| Formula | Symmetry | Case | Theory | Remark | Result |
|---|---|---|---|---|---|
| amorphous oxide with a metal composition of In:Ga:Zn = 5:1:6 | - | 10 non-hydroxyl O atoms (those within 4 Å of the defect) at interstitial H (charge +1; as a hydroxyl; nearest metals Zn at 2.5 Å, Zn at 2.6 Å, In at 2.7 Å, In at 3.0 Å and Zn at 3.3 Å) | r2SCAN meta-GGA | not checked against measurements; a learned potential made the glass; without the cell's charged background, about 0.2 eV higher per unit of positive charge | average initial-state O 1s core-level binding energy shift relative to the same atoms in the defect-free structure 0.01 eV |
| an adlayer of atomic Cl on Mo(110) | - | 1.12 nm² cell | RPBE//rev-vdW-DF2 | at best metastable in rev-vdW-DF2; a forced packing, past saturation | average formation energy per adsorbate at a coverage of 14.3 nm⁻², relative to gas-phase Cl$_{2}$ -1.07 eV |
| alpha-quartz silicon dioxide | P3$_{2}$21 | Si-site Zn (Zn$_{\mathrm{Si}}$), charge -1, spin 1/2, about C2 symmetry, nucleus: O with 1 Si at 1.59 Å and 1 Zn at 1.86 Å, with the most spin, mean of 4 alike | r2SCAN on HSE06 geometries | - | Voronoi spin population of the atom 0.188 electrons |
| gas-phase dissociative ionization e⁻ + As(tBu) → As + tBu⁺ + 2 e⁻ | - | - | B2GP-PLYP-D3(BJ)//ωB97X-D3(BJ) | not checked against measurements | thermodynamic threshold energy at 0 K 8.76 eV |
| the reaction AlHF* → AlH* + F* on Al/Ir-terminated IrAl(110) | - | - | harmonic transition-state theory on RPBE//rev-vdW-DF2 | a bond is so stretched that an adsorbate may be little more than its pieces | log10(k$_{1}$/s⁻¹), forward step, T = 200 °C -5.7; log10(k$_{1}$/s⁻¹), forward step, T = 300 °C -2.5; log10(k$_{1}$/s⁻¹), forward step, T = 400 °C -0.3 |
| gas-phase reaction LaCp2(hmds) → LaCp2 + hmds | - | hmds: bis(trimethylsilyl)amido | a collision-limit estimate on PBE0-D3(BJ) | not checked against measurements | log10 of an upper bound on the high-pressure rate constant in s⁻¹ at 200 °C -28.8; log10 of an upper bound on the high-pressure rate constant in s⁻¹ at 300 °C -20.0; log10 of an upper bound on the high-pressure rate constant in s⁻¹ at 400 °C -13.9 |
| polar Pca2₁ phase of Hf$_{0.5}$Zr$_{0.5}$O$_{2}$ with 6.25 cat.% La and compensating vacancies on 1.56% of O sites | - | epitaxially strained to the (001) plane of the polar phase at 0% biaxial strain, in its own lowest-energy orientation, single Hf$_{15}$Zr$_{15}$La$_{2}$O$_{63}$ SQS | r2SCAN meta-GGA | not checked against measurements | energy difference from the polar Pca2_1 film, E − E$_{film}$(Pca2_1) 0.0 meV per formula unit |
| amorphous oxide with a metal composition of In:Ga:Zn = 4:1:1 | - | O atom (bonded to 3 In and 1 Zn; 3.71 Å from the defect) at an O vacancy (charge +2; the missing O was bonded to 1 In, 1 Ga and 2 Zn; nearest metals In at 2.3 Å, Zn at 2.4 Å, Zn at 2.5 Å, Ga at 3.1 Å and Zn at 3.2 Å) | r2SCAN meta-GGA | such values missed their lab check; a learned potential made the glass; includes a lasting rearrangement of the glass; the sign means little, as η is near 1 | C_Q(¹⁷O) -2.44 MHz; asymmetry η$_{Q}$ of the quadrupole coupling tensor 0.92 |